{"compound": "P", "space_group": "Cmce, no. 64", "system": "A17 structure with a shortest and b longest, pulled along [010], remaining stresses zero", "method": "rev-vdW-DF2", "remark": "not checked against measurements; in r2SCAN+rVV10 an instability sets in before the peak", "ε_eng at peak tensile stress [%]": 11.2}
{"compound": "intermetallic Ru2Al3", "space_group": "I4/mmm, no. 139", "system": "vacancy-mediated Pd diffusion, Ru-site substitutional–vacancy pair, vacancy also on the Ru site", "method": "PBEsol on r²SCAN geometries", "remark": "the same calculation in r2SCAN missed its lab check; an upper bound", "Q at fixed vacancy concentration [eV]": 3.15}
{"compound": "amorphous multicomponent oxide with In, Ga and Zn cations in a mole ratio of 2:1:3", "system": "O atom (bonded to 1 In and 3 Zn; 2.68 Å from the defect) at an O vacancy with one H 2.2 Å away (charge -1; as H on metal; the missing O was bonded to 1 Ga and 2 Zn; the metals nearest to the vacant site are In at 1.6 Å, In at 1.8 Å, Ga at 2.5 Å, Zn at 2.6 Å and Zn at 3.2 Å)", "method": "r2SCAN", "remark": "such values missed their lab check; a learned potential made the glass; the structure isn't a minimum in HSE06; metals trap two of the electrons, and in HSE06 such forms are almost never as stable as charge +1; includes a lasting rearrangement of the glass; the sign means little, as η is near 1", "NQCC C_Q for ¹⁷O [MHz]": 2.07, "asymmetry parameter of the nuclear quadrupole interaction": 0.92}
{"compound": "Rh(cyclo-CCHCHCHCH)(C2H4)2* → Rh(C2H4)2* + cyclo-CCHCHCHCH* on Rh(100)", "method": "harmonic transition-state theory on rev-vdW-DF2", "remark": "this method missed its lab check on barriers; the saddle has no imaginary mode on a rigid slab", "lg(k_rev/s⁻¹) at 300 °C, site-normalised, unit coverages": 9.3}
{"compound": "reaction Mo(N(CH3)2)4* → Mo(CH3NCH2)(N(CH3)2)3* + H* on Mo(321) precovered with 3.0 N(CH3)2 per nm²", "system": "A = 1.67 nm²", "method": "RPBE//rev-vdW-DF2", "energy of the activated complex relative to the reactant in the gas phase [eV]": 3.47, "transition-state energy relative to that on the clean surface, both referenced to the gas phase [eV]": 3.85}
{"compound": "reaction CoCp2(g) + 2 SiH4(g) → CoSi2(s) + 2 CpH(g) + 3 H2(g)", "method": "RPBE//rev-vdW-DF2", "remark": "this method missed its lab check, putting depositions too far uphill", "ΔEel for the reaction [eV]": -1.81, "ΔG at 200 °C with each gas at 1 bar [eV]": -2.81, "ΔG at 300 °C with each gas at 1 bar [eV]": -3.02, "ΔG at 400 °C with each gas at 1 bar [eV]": -3.24}
{"compound": "reaction Sc(CH3NCH2)(N(CH3)2)2* → Sc(N(CH3)2)2* + CH3NCH2* on Sc/Si-terminated ScSi(010) (axes c < a < b)", "method": "rev-vdW-DF2", "remark": "further bonds break past the saddle", "Sc-C bond length in the transition state (breaking bond) [Å]": 3.20, "ν_imag of the transition state (magnitude, slab frozen) [1/cm]": 193, "q_ads(TS), net Bader charge [e]": -1.23, "zero-point energy contribution to the forward activation barrier [eV]": -0.11}
{"compound": "gas-phase reaction of Si(CH3)3(N(CH3)2) with CH3CH2OH giving Si(CH3)3(OCH2CH3) and HN(CH3)2", "method": "transition-state theory with Eckart tunneling on PBE0-D3(BJ)//ωB97X-D3(BJ)", "remark": "the same calculation in ωB97M-V missed its lab check on rates", "log10 k_HPL at 100 °C (k in cm³/molecule/s)": -26.2, "log10 k_HPL at 200 °C (k in cm³/molecule/s)": -24.0, "log10 k_HPL at 300 °C (k in cm³/molecule/s)": -22.6, "log10 k_HPL at 400 °C (k in cm³/molecule/s)": -21.5}
{"compound": "InGaZnO4", "space_group": "P2/m", "system": "vacancy of In next to interstitial H, with its cations ordered, on the In site with 6 O neighbours at a mean 2.19 Å, net spin 1 μB at charge -1 and 0 μB at charge -2", "method": "DD-r²SCAN", "remark": "such values missed their lab check", "PL FWHM (0 K, electron capture, initial charge -1) [eV]": 0.52, "FWHM at 0 K of the luminescence from hole capture by a centre of charge -2 [eV]": 0.48}
{"compound": "α-Ga2O3", "space_group": "R-3c", "system": "Rh on Ga's site", "method": "r2SCAN", "shortest Rh–O bond length, q = 0 [Å]": 2.04, "Δr(Rh) from the lattice site, q = 0 [Å]": 0.14}
{"compound": "amorphous SiO2 with 4.1 F/nm²", "system": "ligand transfer F* + AlCl2(CH3) → Cl* + AlFCl(CH3), which hands Cl to a top Si atom (originally bonded to 3 O and 1 F), cell area 1.45 nm²", "method": "transition-state theory on r²SCAN+rVV10", "remark": "this method missed its lab check on barriers; a higher saddle may lie on the way; one patch of a glass that a learned potential made; the products lie above the transition state; the surface is metastable, as it has a lower form", "log10 r (r in s⁻¹ per free site) from the gas phase at 1 Torr, 150 °C": -2.5, "log10 r (r in s⁻¹ per free site) from the gas phase at 1 Torr, 250 °C": -2.0, "log10 r (r in s⁻¹ per free site) from the gas phase at 1 Torr, 350 °C": -1.6, "log10 of the rate constant (s⁻¹) from the adsorbed state at 150 °C": 0.2, "log10 of the rate constant (s⁻¹) from the adsorbed state at 250 °C": 2.5, "log10 of the rate constant (s⁻¹) from the adsorbed state at 350 °C": 4.0}
{"compound": "hydroxylated monoclinic HfO2(-111), with 2.3 terminal OH and 2.3 bridging OH per nm²", "system": "Hf atom (bonded to 4 O, and to 2 O of the surface) of intact adsorbed Hf(OiPr)4, coverage 0.57 per nm²", "method": "r²SCAN ΔSCF on r²SCAN+rVV10 geometries", "remark": "its lab check passed, but had no case like this; its calibration, in a metal, may not carry over; less sure for a transition metal in a compound", "Hf 4f7/2 binding energy (referenced to the vacuum level of the adsorbate-free surface, calibrated to one measured line) [eV]": 21.10}
{"compound": "monoclinic HfO2, space group P21/c, with Ba on 6.25% and W on 6.25% of cation sites", "system": "zero stress, one Hf28Ba2W2O64 special quasirandom structure (SQS)", "method": "r²SCAN+rVV10", "effective coordination number (ECN) of O": 3.0, "mean bond length of oxygen atoms [Å]": 2.097}
{"compound": "initially bare cubic TaN(100), after replacing 1.3 N per nm² by 2 O each", "system": "cell area 0.77 nm²", "method": "r²SCAN+rVV10", "remark": "a rebuilt layer, which a real surface needn't reach; from a provisional projection; r2SCAN+rVV10's magnetism here may be an artefact; the starting surface has a lower form", "pre-modification mean ICOHP of the back bonds to N that survive, at surface Ta that becomes bonded to 1 added O [eV]": -4.00, "average Ta-N back-bond ICOHP after surface modification (unbroken bonds, surface Ta with 1 added O) [eV]": -7.43}
{"compound": "H interstitial in amorphous SnO2", "method": "DD-PBE0", "remark": "a learned potential made the glass; not checked against measurements; only 6 of 18 sites gave a value; in r2SCAN it would probably ionise first at some sites", "standard deviation among sites of the lowest barrier to a single H jump between cations, q = -1 [eV]": 0.73}
{"compound": "reaction Hf(cyclo[C(CH2)CHCHCHCH])* → Hf* + cyclo[C(CH2)CHCHCHCH]* on Si-terminated HfSi(210) (axes b < c < a)", "method": "r²SCAN+rVV10//rev-vdW-DF2", "remark": "this method puts whole depositions too far uphill", "reaction energy for separately adsorbed reactants and products [eV]": 2.10}